Within r2SCAN, a crystalline NbWC2 electrode on ZrO2 (remark: a learned potential made the glass) is found to have a workfunction of the detached gate metal of 3.856 eV and an unrelaxed interfacial separation energy per unit area of 1.508 J m⁻².